Calculated properties

Formula  Space group  Case  Method  net magnetic moment μ [μB/atom]
Ti2CuPdAl2  C2/m  on the lattice of Zr2CuPdAl2  DFT (r2SCAN)  0.49